DFT-PBEsol predicts that the Pt_Ru defect in Al3Co2Ru [P4/mmm] (1 in 4) has an electronic density of states near the Fermi level (within about 0.4 eV) of 0.448 states/eV per atom.
HSE12s predicts that the neutral Ni_Si defect (next to 5 Ni, 2 Ru and 6 Si) in Ni3RuSi4 [R3] (32-atom cell) has an electronic density of states near the Fermi level (within about 0.4 eV) of 0.222 states/eV per atom.
DFT (LDA) gives the P_C defect (site 5 of 5) in C5GeSi6 [Pm] (5% P) an electronic density of states near the Fermi level (within about 0.4 eV) of 0.108 states/eV per atom.
DFT-r2SCAN predicts that the Pt_Ni defect in Fe2Hf3Ni [P4/mmm] (1 in 4) (remark: doubtful: the average over energy may be far from the value at the Fermi level itself, and can even change the other way) has an electronic density of states near the Fermi level (within about 0.4 eV) of 0.697 states/eV per atom.